First-principles data

Within PBEsol, Fe substituting for Al (next to 4 Ir, 1 Ni and 3 Ru) in RuIr2NiAl4 in R-3m (3.57% Fe) is found to have an a-axis lattice constant of 4.188 Å, a c of 20.45 Å, an average bond length at the dopant site (8 nearest neighbors) of 2.570 Å and a change in cell volume per atom of -0.063 %.
SC16 GaAs in Pa-3 was studied in PBE, where its a-axis lattice constant equals 7.069 Å.
N-site O (O_N) (next to 1 Al and 3 Ga) in ordered Ga0.5Al0.5N in Pmn21 (1 in every 16 substituted) was studied in PBEsol, where its a-axis lattice constant equals 3.157 Å, its lattice constant b equals 5.463 Å, its c equals 5.125 Å, its average bond length at the dopant site (4 nearest neighbors) equals 1.998 Å and its change in cell volume per atom equals 1.277 %.
Within r2SCAN, tetragonal InAgSe2 is found to have an a-axis lattice constant of 6.155 Å and a c of 11.86 Å. Experimentally, it has a = 6.102, c = 11.69 Å (chalcopyrite, 298 K).
C-site B (B_C) (site 1 of 6) in SnSi5C6 in P3m1 (1 in every 18 substituted) was studied in PBE, where its a-axis lattice constant equals 3.189 Å, its c equals 15.78 Å, its average bond length at the dopant site (4 nearest neighbors) equals 1.971 Å and its change in cell volume per atom equals 1.056 %.
Within PBE, SrCa2MgPb2 in Pmn21 is found to have an a-axis lattice constant of 5.091 Å, a lattice constant b of 8.177 Å, a c of 9.963 Å, a theoretical density of 4.856 g/cm^3, an average nearest-neighbour interatomic distance of 3.105 Å and a shortest interatomic distance d_min of 2.902 Å.
Within PBE+D3(BJ), BiSb3Te6 in Cm is found to have an a-axis lattice constant of 7.448 Å, a lattice constant b of 4.300 Å and a c of 20.13 Å.
Within PBE+D3(BJ), Hf-site Bi (Bi_Hf) (site 3 of 3) in ZrHf3S3Se5 in P3m1 (1 in every 9 substituted) is found to have an a-axis lattice constant of 3.700 Å, a c of 23.91 Å, an average bond length at the dopant site (6 nearest neighbors) of 2.814 Å and a change in cell volume per atom of 1.802 %.
ordered WS1.5Se0.5 in P3m1 was studied in PBE+D3(BJ), where its a-axis lattice constant equals 3.184 Å and its c equals 24.59 Å.
Within r2SCAN, Au7Ag in Fm-3m is found to have an a-axis lattice constant of 8.245 Å.
Within PBE, a thin (110)-oriented layer of CoSi (≈10-Å-thick layer) is found to have an a-axis lattice constant of 2.784 Å, a lattice constant b of 3.938 Å, an average nearest-neighbour interatomic distance of 2.349 Å and a thickness excluding van der Waals radii of 8.062 Å.
Within PBE, Hf-site Zr (Zr_Hf) in ordered Hf0.5Ti0.5Si2 in Amm2 (1 in every 9 substituted) is found to have an a-axis lattice constant of 3.620 Å, a lattice constant b of 3.617 Å, a c of 14.12 Å, an average bond length at the dopant site (10 nearest neighbors) of 2.794 Å and a change in cell volume per atom of 0.153 %.
Within PBEsol, Ni-site Al (Al_Ni) (site 3 of 3) in Ni3TeO6 in R3 (1 in every 12 substituted) is found to have an a-axis lattice constant of 5.073 Å, a c of 13.73 Å, an average bond length at the dopant site (6 nearest neighbors) of 1.949 Å and a change in cell volume per atom of 0.091 %.
Se-site Sb (Sb_Se) in ZrSe2 in P-3m1 ((0001)-oriented, in-plane biaxial strain of +0.75%, 1 of 18 sites doped) was studied in PBE+D3(BJ), where its a-axis lattice constant equals 3.768 Å, its c equals 6.014 Å, its average bond length at the dopant site (3 nearest neighbors) equals 2.909 Å and its change in cell volume per atom equals -0.148 %.
Within PBE, Co-site Mn (Mn_Co) in Ga5CoY in P4/mmm (1 in every 4 substituted) is found to have an a-axis lattice constant of 4.239 Å, a c of 6.866 Å, an average bond length at the dopant site (8 nearest neighbors) of 2.490 Å and a change in cell volume per atom of 0.813 %.
Within PBEsol, MoW2GeSi5 in Cm is found to have an a-axis lattice constant of 12.05 Å, a lattice constant b of 4.556 Å, a c of 4.553 Å, a theoretical density of 9.156 g/cm^3, an average nearest-neighbour interatomic distance of 2.593 Å and a lattice parameter β (conventional cell) of 100.9 degrees.